Simulation summary

crystal & space group & system & functional & remark & result \\
\hline
imidazole adsorbed on bare θ-TaN(0001), ending in Ta & - & coverage 1.12 per nm², intact & vdW-DF2 & the same calculation in r2SCAN+rVV10 missed its lab check; the surface is metastable, as it has a lower form & E_ads (negative for stable adsorption) -1.86 eV \\
tetragonal Hf2Ga & I4/mcm & r2SCAN structure & r²SCAN + spin-orbit coupling + Boltzmann transport with a constant mean free path & the same calculation in r2SCAN missed its lab check & ordinary R_H at 295 K (H ∥ a, low-field limit, negative if electron-like) 0.256 ×10⁻¹⁰ m³/C; R_H (ordinary, B → 0, B ∥ c, T = 295 K, negative if electron-like) 5.70 ×10⁻¹⁰ m³/C; low-field ordinary Hall constant at 295 K, averaged over field directions (positive if hole-like) 2.07 ×10⁻¹⁰ m³/C \\
the gas-phase dissociative electron attachment e⁻ + GaHBr → GaBr + H⁻ & - & - & CCSD(T)//ωB97X-D3(BJ) & not checked against measurements & thermochemical threshold E_th(0 K) 0.24 eV \\
HF + Ta(O)(OH)2(NHTa(O)(OH)2) → Ta(O)(OH)2(NH2) + Ta(O)F(OH)2 (in water) & - & undissociated molecules at 1 mol/L in pure water, no explicit solvent & ωB97M-V/C-PCM//B3LYP-D4 & checked against only a few measurements & Gibbs free energy change for the reaction at 25 °C -56.4 kJ mol⁻¹ \\
sinoite (Si2N2O) & - & N_O–O_N, charge 0, C1 symmetry & DFT (r2SCAN) & - & average N–Si bond length over 2 bonds to the defect N 1.610 Å; average O–Si bond length over 2 bonds to the defect O 1.735 Å; net μ_spin 0 μB \\
*IrF6 + *Al → *IrF5 + *AlF on Ir(111) & - & - & rev-vdW-DF2 & the barrier may be too low, as DFT didn't follow the whole path & stretched Ir-F bond length in the TS geometry (bond breaking) 2.57 Å; length of the forming F-Al bond in the transition state 3.43 Å; absolute value of the transition-state imaginary frequency, frozen slab 117 cm-1; Q_ads^TS (Bader, net) -0.06 e; ZPE difference between transition state and initial state -0.02 eV \\
zinc-blende Si0.5Ge0.5 & - & Si_i center, an ordered alloy, net spin 0 μB at charge +2 and 1 μB at charge +1 & DD-r²SCAN + one-dimensional multiphonon theory with HSE06 coupling & it has rearranged away from the named sites; one charge is never the lowest (negative U); one vibration describes it poorly; such values missed their lab check badly, and real capture can be far faster & σ_p (direct multiphonon, 300 K, q = +1) 8e-17 cm² \\
wurtzite Ga0.75Sc0.25N with Lu on 4.17% of the cation sites & - & stress-free, one quasi-random Ga34Sc12Lu2N48 cell & DFT (r2SCAN) & not checked against measurements & thickness-mode electromechanical coupling coefficient kt² 7.9 % \\
pristine W(110) & - & reaction Ru(EtCp)(dmpd) → Ru(dmpd)* + EtCp* (Ru(EtCp)(dmpd) = (2,4-dimethylpentadienyl)(ethylcyclopentadienyl)ruthenium), 1.13 nm² cell, gas at 10 Pa & transition-state theory on rev-vdW-DF2//r²SCAN+rVV10 & this method missed its lab check on sticking probabilities; a higher saddle may lie on the way; crowded by its periodic images; the adsorbed molecule has a nearly broken bond; the saddle may be that of another motion & lg(r_net / s⁻¹) per site, competing pathways excluded, T = 150 °C 1.8; lg(r_net / s⁻¹) per site, competing pathways excluded, T = 250 °C 3.9; lg(r_net / s⁻¹) per site, competing pathways excluded, T = 350 °C 4.0; lg(r_net / s⁻¹) per site, competing pathways excluded, T = 450 °C 3.8 \\
(110)-oriented all-bcc W/Mo/W sandwich with a spacer of 4 Mo monolayers & - & listed from the bottom up, strained by up to 0.4%, close-packed rows parallel & PBEsol + spin-orbit coupling + Landauer transport & the same calculation in r2SCAN missed its lab check on sharp joins of pure metals; an idealized interface & specific resistance (resistance × area) 0.247 fΩ m²; 1 − T̄ (T̄ = mean electron transmission probability) 15.6 %; Landauer conductance per unit cross-sectional area 0.6286 ×10¹⁵ S/m² \\
clean ruthenium (0001) surface & - & ordered monolayer of the thiol C7H8S (R-SH → RS* + ½ H2, R = benzyl), 3.17 molecules per nm², 1 per cell & optB88-vdW on rev-vdW-DF2 geometries & this kind of calculation missed its lab check; such changes were mostly too negative; noisy by about 0.05 eV & WF shift vs. uncoated substrate -1.77 eV \\
carbon-doped oxide (SiCOH) with one CH3 per Si (amorphous Si22C22O33H66 model) & - & reaction Si-O + H2 → Si-H + H-O of one molecule with one Si-O bond, at one 1.64 Å bond picked as typical, with the attacked Si bonded to 2 O and 2 C, and the leaving O to 2 Si at an angle of 149° to the bond & transition-state theory on r²SCAN+rVV10 & not checked against measurements; the glass is a bond-switching model; may be several orders of magnitude too high; no tunnelling or back reaction & lg k at 25 °C (rate constant k in s⁻¹, reactant molecule already beside the bond) -34.3; log10(r/s⁻¹) for the per-bond rate r at 25 °C and an equilibrium gas pressure of 1 bar -39.9 \\
(111)-cut slab of cubic HfO2 (P-43m) with 5 cationic layers and vacuum on both sides & - & with 1 HF taken up on each face per 44 Å² cell & LDA on r²SCAN+rVV10 geometries & not checked against measurements; the film left that phase as it relaxed, and what it became depends on the search; the bare film was held to its symmetry & E_ads per HF on the clean slab (negative if exothermic) -2.653 eV \\
pristine Co(0001) & - & reaction Mo(MeCp)(CO)2(NO) → Mo(MeCp)(CO)2* + NO* (Mo(MeCp)(CO)2(NO) = dicarbonyl(methylcyclopentadienyl)(nitrosyl)molybdenum), 0.84 nm² cell & RPBE//r²SCAN+rVV10 & r2SCAN+rVV10 missed its lab check on barriers; a higher saddle may lie on the way; other bonds change too & activation barrier from the adsorbed state 0.52 eV; apparent barrier (transition state vs. separated reactants) 0.18 eV \\
Ga3≡As• dangling bond near the HfO2/GaAs(110) interface & - & 1.2 Å into the GaAs from interface 2, the lower (110) face of GaAs against HfO2, total charge +1, reaction: As-H + H in a bond of the channel → bare As + H2 & hybrid DFT (HSE06) & one path at one site in one model; the bonds that change differ from those named; the H2 is bound to the site; a lower spin state wasn't relaxed; not checked against measurements & E_IS relative to isolated DB⁰ + H2(g) + h⁺ at the GaAs VBM -1.21 eV \\
α-phase In2Se3 monolayer & - & at +2% biaxial strain, uniform polarization reversal at fixed lattice, starting with the fourfold metal below and sixfold above, s is the path length over all atoms & r²SCAN+rVV10 & not checked against measurements & V(top vacuum) − V(bottom vacuum) at s = 0.27 Å -1.33 V; V(top vacuum) − V(bottom vacuum) at s = 0.55 Å -1.28 V; V(top vacuum) − V(bottom vacuum) at s = 0.83 Å -1.21 V; V(top vacuum) − V(bottom vacuum) at s = 1.12 Å -1.12 V; V(top vacuum) − V(bottom vacuum) at s = 1.4 Å -0.97 V; V(top vacuum) − V(bottom vacuum) at s = 1.69 Å -0.79 V \\